DFT results

Ba7Sr2 (#189) / DFT (r2SCAN) / plasma frequency: 1.37 eV / √⟨v_F²⟩: 2.09 ×10⁵ m/s / ρ_0λ product: 58.9 ×10⁻¹⁶ Ω m² / plasma frequency along the direction where it is lowest: 1.06 eV / Drude plasma energy (maximum over directions): 1.85 eV / figure of merit ρλ along the optimal transport axis: 32.7 ×10⁻¹⁶ Ω m²
Ni2FeS4 (#227) / DFT (r2SCAN) / Ni 3d orbital occupancy per atom: 8.5 / occupied Ni 3d band center relative to the Fermi level: -2.53 eV / Fe 3d orbital occupancy per atom: 6.3 / occupied Fe 3d band center relative to the Fermi level: -3.42 eV / S 3p orbital occupancy per atom: 4.7 / occupied S 3p band center relative to the Fermi level: -3.75 eV
PdPt14Cu (#38) / DFT (r2SCAN) / plasma frequency: 5.07 eV / √⟨v_F²⟩: 3.14 ×10⁵ m/s / ρ_0λ product: 6.85 ×10⁻¹⁶ Ω m² / plasma frequency along the direction where it is lowest: 3.51 eV / Drude plasma energy (maximum over directions): 5.71 eV / figure of merit ρλ along the optimal transport axis: 5.71 ×10⁻¹⁶ Ω m²
SrCa2LaS4 (#10) / DFT (r2SCAN) / luminous transmittance T_lum for a 10 nm thin film: 93 % / energy width ΔE of the hyperbolic window: 0.00 eV / average interband dielectric loss factor ε″ over the 800–2500 nm band: 0.63
RbInI2 (#166) / r²SCAN+rVV10 / n-type DOS effective mass: 0.50 mₑ / conduction-band effective DOS at 300 K: 8.8e+18 cm^-3 / energy separation between the two lowest conduction bands: 1.24 eV / m_h: 3.5 mₑ / valence-band density-of-states effective mass: 18 mₑ / valence band effective density of states N_v at 300 K: 1.9e+21 cm^-3
Mg3Ag (Pmmn) / DFT (r2SCAN) / ħω_p (intraband, unscreened): 7.12 eV / lowest plasmon energy: 10.91 eV / LSPR quality factor −ε′/ε″ (λ = 633 nm): 1.3 / solar absorptance of an opaque sample: 20 % / luminous transmittance T_lum for a 10 nm thin film: 18 % / energy width ΔE of the hyperbolic window: 0.00 eV
SnVO4 (#109) / r²SCAN+U / hole effective mass in the ab plane: 7.5 mₑ / m_h* along c: 7.3 mₑ
YCrFe11 (#44) / DFT (r2SCAN) / relative change in magnetic moment per unit volumetric strain, (dM/M)/(dV/V): 0.69 / B: 137 GPa
C13H10N2O4 (#2) / r²SCAN+rVV10 / compression modulus: 13 GPa
LaGaPoO6 (P-31c) / DFT (r2SCAN) / La 5d orbital occupancy per atom: 1.0 / centre of gravity of the occupied La 5d states with respect to the top of the valence band: -2.21 eV / La 4f orbital occupancy per atom: 0.2 / centre of gravity of the occupied La 4f states with respect to the top of the valence band: -1.16 eV / Ga 4s orbital occupancy per atom: 0.5 / centre of gravity of the occupied Ga 4s states with respect to the top of the valence band: -4.92 eV
NiTiWO6 (#163) / r²SCAN+U shifted to the HSE06 gap / n_⊥c (λ = 589 nm): 2.51 / refractive index n in the crystallographic c direction at λ = 589 nm: 2.30
Ba2PdAu4Ga3 (#115) / DFT (r2SCAN) / Fermi-level density of states: 0.43 per eV per atom